[DFT-HSE06] beta-Ga2O3, Ca_Ga–Li_Ga, charge 0, spin 1/2, on the Ga site with 4 O at a mean 1.84 Å and the Ga site with 6 O at a mean 2.00 Å, about C1 symmetry, nucleus: Ga with 5 O at 1.87 to 2.04 Å, 3.95 Å from the atom with the most spin (remark: the isotropic part lacks core polarization): principal ⁶⁹Ga hyperfine value (smallest in size) = -5.11 MHz, principal ⁶⁹Ga hyperfine value (middle in size) = -6.51 MHz, principal ⁶⁹Ga hyperfine value (largest in size) = -6.57 MHz
[DFT-HSE06] zinc-blende GaP, Mg_Ga–O_P, charge -1, spin 1/2, about Cs symmetry, nucleus: O with 2 Ga at 1.94 Å and 1 Mg at 2.00 Å, part of the defect, 2.89 Å from the atom with the most spin: principal ¹⁷O hyperfine value (smallest in size) = -119 MHz, principal ¹⁷O hyperfine value (middle in size) = -119 MHz, principal ¹⁷O hyperfine value (largest in size) = -145 MHz, core-polarization part of the isotropic ¹⁷O hyperfine coupling = 4.46 MHz
[RPBE ΔSCF on r2SCAN+rVV10 geometries] bare CoSi2(111), ending in a Si-Co-Si trilayer, N atom (bonded to 2 C and Ta; N-C 1.46 Å, N-Ta 2.04 Å; one of 3 alike) of intact adsorbed Ta(NMe2)5, coverage 0.91 per nm² (remark: not checked against measurements; at best metastable, as a reacted form is lower; the hole is probably overscreened in this small cell): core-level N 1s binding-energy shift (relative to N bonded to 2 C and Ta in gaseous Ta(NMe2)5, a mean over 5 such atoms, after adding the adsorbate-free surface's work function) = 0.42 eV
[HSE06 on r2SCAN geometries] amorphous indium gallium zinc oxide with an atomic ratio of In:Ga:Zn = 4:1:1, In atom (neighbours O at 2.01, 2.12, 2.12, 2.27 and 2.31 Å; nearest metal Zn at 3.01 Å; 2.61 Å from the defect) at an O vacancy (charge +2; the missing O was bonded to 3 In and 1 Ga; nearest metals Ga at 2.3 Å, In at 2.6 Å, In at 2.6 Å, In at 2.6 Å and Zn at 2.7 Å) (remark: such values missed their lab check, which had only other elements; a learned potential made the glass; the sign means little, as η is near 1): quadrupole coupling C_Q of ¹¹⁵In = -388 MHz, field-gradient asymmetry η = 0.93
[DFT-r2SCAN] Ni diffusion along the coincidence interface of Rh(111) with Al-terminated α-Al2O3(0001), matched at 3:1 surface cells, rotated by 30°, Al2O3 strained by -2.2% and -2.2% (remark: this method missed its lab check; an idealized interface; the cell's two interfaces act on each other across the thin layer): activation energy including any defect formation (along [-101]) = 2.52 eV, activation energy including any defect formation (along [1-21]) = 2.52 eV, activation energy in the easiest direction minus the bulk's = -0.92 eV, activation energy in the easiest direction minus the bulk's, plus the segregation energy = -1.17 eV
[DFT-r2SCAN] amorphous indium gallium zinc oxide with an atomic ratio of In:Ga:Zn = 2:1:1, In atom (bonded to 6 O; to 5 O without the defect; 3.45 Å from the defect) at interstitial H (charge -1; as a hydroxyl; nearest metals Zn at 2.6 Å, In at 2.7 Å, In at 3.0 Å, In at 3.1 Å and In at 3.1 Å) (remark: such values missed their lab check, which had only other elements; a learned potential made the glass; metals trap two of the electrons, and in HSE06 such forms are almost never as stable as charge +1; includes a lasting rearrangement of the glass): quadrupole coupling C_Q of ¹¹⁵In = 193 MHz, field-gradient asymmetry η = 0.85
[r2SCAN+rVV10] amorphous HfO2 with 6.7×10¹⁴ F atoms/cm², ligand transfer F* + GeCl4 → Cl* + GeFCl3, which hands Cl to a top Hf atom (originally bonded to 5 F and 1 O), A = 1.19 nm² per surface cell (remark: one patch of a glass that a learned potential made; the surface is metastable, as it has a lower form): Bader charge of the reacting Hf atom at the transition state = 2.78 e, Bader charge of the reacting F atom at the transition state = -0.75 e, Bader charge of the reacting Ge atom at the transition state = 2.08 e, Bader charge of the reacting Cl atom at the transition state = -0.58 e
[DFT-r2SCAN] threefold-coordinated Si atom (Si_2O≡Si•) near the interface of La-doped HfO2/SiO2 on Si(001), 0.5 Å into the Si from interface 1, the upper (001) face of Si against SiO2, total charge +1, reaction: Si-H → bare Si + H in a nearby bond (remark: one path at one site in one model; the same calculation in HSE06 missed its lab check): reverse barrier = 0.55 eV
[optB88-vdW//rev-vdW-DF2] the reaction MoH2Cp2* → MoHCp2* + H* on Mo(110) precovered with 11.4 H per nm², 1.75 nm² cell (remark: the same calculation in rev-vdW-DF2 missed its lab check on clean surfaces' barriers; an adsorbate's ring lies on the surface, and has nearly left its metal; an adsorbed state may be short-lived): activation barrier from the adsorbed reactant = 0.13 eV
[HISS] low-density amorphous InGaZnO4 (5.53 g/cm³) with one O atom replaced by F, where the host O had one 1.87 Å bond to Ga and three bonds to In of 2.11, 2.24 and 2.42 Å (remark: a learned potential made the glass; not checked against measurements; one site in one model; includes a lasting rearrangement of the glass): Fermi level, counted upwards from the conduction band minimum, at which the ion takes two electrons and parts into a neutral O vacancy and a distant ion (charge +1) = 0.24 eV
[RPBE on r2SCAN+rVV10 geometries] GaS monolayer, free-standing, with one top-side S point vacancy and one Ca atom (remark: not checked against measurements): barrier to pass through the sheet from where it lands (from above) = 2.15 eV, barrier to pass through the sheet from where it lands (from below) = 2.06 eV
[DFT-r2SCAN] diamond-cubic Ge, F_i–F_i, at the measured lattice, charge 0, C2h symmetry, local vibrational mode: the 4th highest of 4, mostly of atoms other than the defect's F and F (remark: the cell may be too small): share of the mode's kinetic energy (on a Ge 1.96 Å from the defect's F, the higher in share of 2 such) = 0.23, share of the mode's kinetic energy (on a Ge 1.96 Å from the defect's F, the lower in share of 2 such) = 0.23, share of the mode's kinetic energy (on a nearby Ge, the higher in share of 2 such) = 0.11, share of the mode's kinetic energy (on a nearby Ge, the lower in share of 2 such) = 0.10, share of the mode's kinetic energy (on one of the defect's two F) = 0.04, share of the mode's kinetic energy (on the other of the defect's two F) = 0.04
[ωB97M-V//ωB97X-D3(BJ)] reactant complex of the gas-phase abstraction Ru(cymene)(tmm) + F → Ru(cyclo[C(C(CH3)2)CHCHC(CH3)CHCH])(tmm) + HF, doublet; cymene: p-cymene, tmm: trimethylenemethane (remark: not checked against measurements): enthalpy at 298 K relative to the separated reactants = -218.3 kJ/mol
[ωB97M-V/SMD//B3LYP-D4] NH3-mediated Si–N bond hydrolysis in Si(CH3)(NH2)2–NHSiH3 (SiCN cluster model) in water, 3 added explicit waters, c(etchant) = 1 mol/L, along the associative path (remark: this method missed its lab check): electronic energy of the third intermediate relative to the separated reactants (adduct) = -28.3 kJ/mol, electronic energy of the fourth transition state relative to the separated reactants (H transfer) = -24.7 kJ/mol, electronic energy of the fourth intermediate relative to the separated reactants (adduct) = -38.7 kJ/mol, electronic energy of the fifth transition state relative to the separated reactants (Si-N breaks) = -39.7 kJ/mol, electronic energy of the product complex relative to the separated reactants = -96.1 kJ/mol
[r2SCAN+rVV10 on rescaled r2SCAN geometries] orthorhombic IrSi [Pnma, No. 62], F bound to the Ir vacancy, F neighboring 1 Si and 1 Ir, vacancy creation included, reference states: F2(g) for added F, elemental iridium for removed Ir (remark: not checked against measurements): solution energy (without zero-point energy) = -0.07 eV, solution energy (with zero-point energy from r2SCAN) = -0.04 eV
[RPBE on r2SCAN+rVV10 geometries] RuAl/Hf0.5Zr0.5O2/RuAl capacitor (polar Pca2_1 (001) film, (110) electrodes, short-circuited), 8 cation planes thick, ordered alloy, CsCl-type RuAl strained to fit the film, abrupt single-domain model, polarization counted from cubic fluorite, with 1/2 O removed and 1/2 F added for each outermost cation at its top interface, polarized toward the top interface (remark: not checked against measurements): out-of-plane electric field in the film (negative if it opposes the polarization) = 3.1 MV/cm
[rev-vdW-DF2] reaction Ir(CH2CHCHCH2)(Cp)* → Ir(CH2CHCCH2)(Cp)* + H* on Ir(211) precovered with 7.7 CO per nm², lateral cell area: 1.82 nm²: C-H distance in the transition state (breaking bond) = 1.30 Å, magnitude of the transition state's imaginary frequency (rigid slab) = 248 cm-1, net Bader charge on the adsorbate in the transition state = 0.46 e, zero-point correction to the forward barrier = -0.18 eV
[DFT-PBEsol] AlInS3 monolayer, α-In2Se3 structure, sulfur-aluminum-sulfur-indium-sulfur from the bottom, centred-middle-anion AbCaB stacking, both metals sixfold, clamped to the polar lattice, referenced to the polar form with its fourfold metal below (remark: not checked against measurements): energy relative to the polar form = 168.83 meV per 5-atom cell
[DFT-PBEsol] cubic Ni [Fm-3m, No. 225], isolated [110] nanowire with a diameter of 0.87 nm, made, 14 atoms per unit cell: density of states at the Fermi level = 2.03 states/(eV atom)
[DFT-r2SCAN] amorphous indium gallium zinc oxide with an atomic ratio of In:Ga:Zn = 1:4:1, O atom (bonded to 3 Ga; 2.73 Å from the defect) at interstitial H (charge -1; as a hydroxyl; nearest metals Ga at 2.4 Å, In at 2.7 Å, Ga at 3.0 Å, Ga at 3.3 Å and Ga at 3.4 Å) (remark: such values missed their lab check; a learned potential made the glass; metals trap two of the electrons, and in HSE06 such forms are almost never as stable as charge +1; includes a lasting rearrangement of the glass): quadrupole coupling C_Q of ¹⁷O = 4.31 MHz, field-gradient asymmetry η = 0.54
[BEEF-vdW on rev-vdW-DF2 geometries] clean NiAl(110) surface, ordered monolayer of the thiol C12H10S (R-SH → RS* + ½ H2, R = biphenyl-4-yl), molecules packed at 3.46 per nm², 2 to a cell (remark: this kind of calculation missed its lab check; such changes were mostly too negative): change in work function on coating = -1.10 eV
[RPBE on r2SCAN geometries] additional hafnium atom in the amorphous Ti38B25N37 matrix, starting positions at the largest voids, after relaxation, mean over sites (remark: the same calculation in r2SCAN missed its lab check; a learned potential made the glass; some hops don't start from their lowest state; single hops understate the barrier to diffusion): barrier of the easiest single hop = 1.79 eV, solution energy at the easiest hop's saddle (against bulk Hf) = 0.73 eV
[DFT-HSE06] normal Si-Si bond with an extra N atom near the interface of SiO2 on the (001) face of Si0.5Ge0.5 strained to Si, depth in Si0.5Ge0.5 = 1.6 Å, relative to interface 1 (remark: one site in one model; its rebonding leaves an atom further out short of a bond; not checked against measurements): binding energy (positive if bound) relative to a free N atom (charge 0 before and after) = 5.85 eV, binding energy (positive if bound) relative to a free N atom (Fermi level at the CBM of Si0.5Ge0.5) = 6.38 eV
[G0W0@ωB97X-D3(BJ)//ωB97X-D3(BJ)] gaseous Co(CO)4, name: tetracarbonylcobalt (remark: not checked against measurements): binding energy of occupied level 1 (counted from the highest, with levels of like energy grouped) = 7.9 eV, binding energy of occupied level 2 (counted from the highest, with levels of like energy grouped) = 8.6 eV, binding energy of occupied level 3 (counted from the highest, with levels of like energy grouped) = 8.9 eV, binding energy of occupied level 4 (counted from the highest, with levels of like energy grouped) = 9.0 eV, binding energy of occupied level 5 (counted from the highest, with levels of like energy grouped) = 9.7 eV, binding energy of occupied level 6 (counted from the highest, with levels of like energy grouped) = 14.9 eV
[ωB97X-D3(BJ)] transition state for the protolysis reaction MoI4 + (CH3)2NNH2 → Mo(CH3N(CH3)NH)I3 + HI in the gas phase, along the triplet reaction coordinate: Mo-I distance (breaking bond) = 4.35 Å, Mo-I Mayer bond order (breaking bond) = 0.06, H-N distance (breaking bond) = 1.11 Å, H-N Mayer bond order (breaking bond) = 0.65, Mo-N distance (forming bond) = 2.08 Å, Mo-N Mayer bond order (forming bond) = 1.14
[DD-PBE0 on HSE06 geometries] cubic InP [F-43m, No. 216], point defect Ga_P, charge +3, spin 1/2, about Cs symmetry, nucleus: In with 3 P at 2.51 to 2.56 Å and 1 Ga at 2.78 Å, 2.78 Å from the atom with the most spin, mean of 2 alike (remark: this charge is never the stable one; the isotropic part lacks core polarization): isotropic ¹¹⁵In hyperfine coupling a = 273 MHz, axial ¹¹⁵In hyperfine coupling b (A∥ = a + 2b) = 63.0 MHz
[DFT-HSE06] an O vacancy holding one H in amorphous SnO2 (remark: a learned potential made the glass; not checked against measurements; the RPA puts such levels lower in energy; some of its traps are shallow in r2SCAN, and may ionise in a larger cell; at some sites another trap is over 1 eV lower): standard deviation over sites of the transition level (+1/-1) = 0.45 eV, standard deviation over sites of the transition level (+1/-1, after any downhill hop at each charge) = 0.50 eV
[RPBE] a 3-atom Au cluster on TiN(111), with a full layer of F in the places of the next N, lowest form found, unreacted with the surface (remark: the same calculation in r2SCAN+rVV10 missed its lab check; rests on an intact structure that is metastable against reacting with the surface; an idealized termination): energy per atom relative to the bulk metal = 1.34 eV, binding energy per atom against free atoms (positive if bound) = 1.12 eV
[DFT-HSE06] wurtzite AlN [P63mc, No. 186], point defect Re_Al, spin state with total moment 0 μB for defect charge +4 and 1 μB for defect charge +3 (remark: an unsure charge correction; such energies were too low in their lab check): vertical emission energy if radiative (electron capture at charge +4) = 4.73 eV, vertical photoionization energy (hole release from charge +4) = 0.87 eV
[r2SCAN+rVV10//rev-vdW-DF2] the reaction Ni(PF3)* → Ni* + PF3* on Ni/Si-terminated NiSi(010) (axes b < a < c) (remark: the same calculation in rev-vdW-DF2 missed its lab check; the surface itself rearranges; no saddle, as the path falls straight to the products): energy of the proposed path's top above the adsorbed reactant = 0.54 eV
[HSE06 ΔSCF] a-HfO2/a-InGa3Zn2O8 stack, In atom (bonded to 3 O at 2.08 to 2.15 Å and 1 N at 2.17 Å; bonded to the added N; 6.0 Å into the amorphous InGa3Zn2O8 from the other interface) at N on O's site with added H (charge 0; 4.9 Å into the amorphous InGa3Zn2O8 from the interface) in a stack (remark: atoms' shifts narrowly missed their lab check; one small model of the interface; includes a wider rearrangement of the stack): core-level In 3d binding-energy shift (relative to the same atom without the defect) = -0.18 eV
[optB86b-vdW on r2SCAN geometries] WN [Pm-3m], Bi migration by the interstitial mechanism (remark: not checked against measurements; a lower path may be missing): migration barrier (in all three dimensions) = 4.21 eV, solution energy at the highest saddle (against bulk Bi) = 10.90 eV, migration barrier as a true interstitial, never resting on a host atom's site = 4.28 eV